Simulation summary

formula & space group & system & functional & remark & result \\
\hline
VSnS4 & P21/c & (001) surface, 6.2 Å film & HSE12 & - & largest local magnetic moment (spin contribution) 1.236 Bohr magnetons \\
perite (PbBiO2Cl) & - & (110)-oriented surface, 20.4 Å thick layer & WC & - & ionisation energy 5.44 eV \\
monoclinic Zr10AlSnSb4 & C2 & neutral Zr-on-Sb antisite, 32 atoms/cell & r2SCAN+SOC & - & N(E) within ~0.4 eV of EF 0.731 states/eV per atom \\
tetragonal Hf3Mn2Pd & P4/mmm & (110)-oriented surface, 9.0 Å thick layer & HSEsol & doubtful: the cells may differ in a second way, such as a distortion that only some of them made, so their differences needn't come from the stated change & largest local magnetic moment (spin contribution) 3.855 Bohr magnetons \\
triclinic AgLiCdSiSe2S2 & P1 & - & MGGAC & - & median optical excitation energy 6.943 eV \\
monoclinic Ti3V2C5 & C2/m & neutral vanadium vacancy defect, 30-atom cell, chemical potentials of the pure elements & PBEsol & - & formation energy E_f 7.01 eV \\
hexagonal BaCeN2 & P6_3/mmc & (11-20)-oriented surface, 7.3 Å thick layer & MACE-MPA-0 (machine-learned potential) & - & surface energy per unit area 0.49 J/m2 \\
hexagonal Co6SiGe2 & P-62m & substitutional Ga on the Ge site, substitution level 1/6 & r²SCAN & doubtful: the cells may differ in a second way, such as a distortion that only some of them made, so their differences needn't come from the stated change & average distance from the dopant site to its 11 nearest neighbors 2.519 Å \\
MgCd3SeTe3 & P3m1 & (11-20) surface, 11.3 Å film & HISS & - & calculated VBM–CBM gap 2.60 eV \\
tetragonal BaFeRhAs2 & I-4m2 & (100)-oriented surface, 7.9 Å thick layer & r2SCAN+rVV10 & - & surface energy per unit area 0.90 J/m2 \\
OsO2Cl2 & - & neutral Os-on-Cl antisite in a sheet, 20-atom cell, chemical potentials of the pure elements & HSE06 & doubtful: it includes the strain energy of another functional's geometry & formation energy E_f 3.40 eV \\
LaSnSe & P4/nmm & neutral Sn-on-La antisite, 24-atom cell, from the pure elements & rev-vdW-DF2 & doubtful: it includes the strain energy of another functional's geometry & formation energy E_f 3.88 eV \\
FeSi2 & P4/mmm & (001) surface, 20.4 Å film & r²SCAN & - & surface energy per unit area 2.30 J/m2 \\
tetragonal Au4In & I4/m & - & PET-OMat-S (machine-learned potential) & - & modulus of rigidity (Hill average) 14.65 GPa; aggregate Young's modulus Y (VRH) 42.08 GPa; C11 125.8 GPa; C12 95.33 GPa; C13 106.3 GPa; C33 131.6 GPa \\
orthorhombic W2Ir5Pt & Amm2 & neutral W vacancy defect (site 2 of 2), 32-atom cell, chemical potentials of the pure elements & PBEsol & - & formation energy E_f 2.25 eV \\
monoclinic SnPb2Se4 & Cm & - & LDA & doubtful: it includes the strain energy of another functional's geometry & ΔHf -0.28 eV atom⁻¹ \\
CaLaNi4In2 & Pmm2 & neutral La-on-In antisite (site 1 of 2), 32-atom cell & LDA & - & N(E) within ~0.4 eV of EF 0.746 states/eV per atom \\
orthorhombic Tl2PdCl3Br & Amm2 & - & r2SCANh & - & calculated E_gap (HOMO-LUMO) 1.788 eV \\
tetragonal MgPd8 & I4/mmm & - & PBEsol & without LO-TO splitting & maximum zone-center phonon frequency (no LO-TO splitting) 277 cm^-1 \\
Sn3S2Se4 & - & sheet & WC & - & ionisation energy 6.09 eV \\
monoclinic DyCu4Al8 & C2/m & substitutional Pd on the Cu site, substitution level 1/8 & PBEsol & - & N(E) within ~0.4 eV of EF 0.573 states/eV per atom; electron spin polarization in an energy window around EF -57.08 %; total magnetic moment per cell 9.093 Bohr magnetons; largest local magnetic moment (spin contribution) 4.571 Bohr magnetons \\
monoclinic CsGaS3 & P2_1/c & substitutional Sn on the Ga site, substitution level 1/8 & HSE06 & doubtful: it includes the strain energy of another functional's geometry & ΔE_sub 2.19 eV \\
InSbSe & Cm & sheet, 1 layer & HSE06+D3 & doubtful & ionisation energy 5.63 eV \\
rock-salt TaC & Fm-3m & neutral C vacancy, 32-atom cell & PBEsol & - & N(E) within ~0.4 eV of EF 0.325 states/eV per atom \\
rhombohedral Fe & R-3m & - & PBEsol & - & N(E) within ~0.2 eV of EF 1.268 states/eV per atom; mean Fermi speed 3.129 10⁵ m/s \\
hexagonal Ti4InBiN2 & P-6m2 & substitutional P on the N site, substitution level 1/8 & r²SCAN & - & N(E) within ~0.4 eV of EF 0.635 states/eV per atom \\
cubic Hf2RuRh & Fm-3m & - & r2SCAN+rVV10+SOC & - & N(E) within ~0.2 eV of EF 0.739 states/eV per atom; mean Fermi speed 4.201 10⁵ m/s \\
rhombohedral KTlO2 & R-3m & (11-20)-oriented surface, 5.2 Å thick layer & mBEEF & - & ionisation energy 4.88 eV \\
monoclinic RhPtPd4 & C2/m & - & HSE12 & - & calculated VBM–CBM gap 0.00 eV \\
rhombohedral BaLa2Co & R-3m & (11-20)-oriented surface, 8.1 Å thick layer & PBEsol & - & surface energy per unit area 0.78 J/m2 \\
CdInPSe & R3m & - & MACE-MPA-0 (machine-learned potential) & - & softest optical mode frequency at q = 0 (negative if unstable) 40.64 cm^-1 \\
tetragonal Hf2CN & P4/nmm & (110)-oriented surface, 6.8 Å thick layer & r2SCAN+SOC & doubtful: it includes the strain energy of another functional's geometry & surface energy per unit area 1.75 J/m2 \\